Simulation summary

OH-terminated GaN(0001) with H2O replacing OH on one in four of the top Ga atoms, F atom (in C5HF6O2, which has no bond to the surface; bonded to C; one of 6 alike) of reacted hexafluoroacetylacetone (enol) (split into C5HF6O2 (with no bond to the surface) and H (on O)), 0.95 nm⁻² coverage by r2SCAN ΔSCF on r2SCAN+rVV10 geometries (remark: not checked against measurements; the slab has an unscreened polarization field; the surface is metastable, as it has a lower form; other products may be lower) -> core-level F 1s binding-energy shift relative to F bonded to C in gaseous Hhfac, a mean over 6 such atoms -1.58 eV, initial-state part of the F 1s shift (relative to F bonded to C in gaseous Hhfac, a mean over 6 such atoms) -0.69 eV, final-state (screening) part of the F 1s shift (relative to F bonded to C in gaseous Hhfac, a mean over 6 such atoms) -0.89 eV
hydroxylated monoclinic HfO2(-111), with 2.3 terminal OH and 2.3 bridging OH per nm², F atom (bonded to Si, and to Hf of the surface) of intact adsorbed SiF2, coverage 0.76 per nm² by HSE06 ΔSCF on r2SCAN+rVV10 geometries (remark: not checked against measurements) -> F 1s binding energy shift relative to F bonded to Si in gas-phase SiF2 -1.92 eV
α-quartz germanium dioxide (space group P3_121), F-on-O substitution neighboring an Y-on-Ge substitution (FO–YGe), charge -2, atom: F with 1 Ge at 1.97 Å, 1 Y at 2.23 Å and 3 O at 2.44 to 2.51 Å, part of the defect by PBEsol ΔSCF on r2SCAN geometries (remark: such values missed their lab check, which had only other elements) -> F 1s binding energy minus that of fluorine substituting for oxygen in charge state +1 -4.53 eV
unpassivated silicon (100) in the p(2×2) tilted-dimer structure, F atom (bonded to C; one of 6 alike) of intact adsorbed hexafluoroacetylacetone (enol), 0.85 nm⁻² coverage by HSE06 ΔSCF on r2SCAN+rVV10 geometries (remark: not checked against measurements) -> core-level F 1s binding-energy shift relative to F bonded to C in gaseous Hhfac, a mean over 6 such atoms -1.46 eV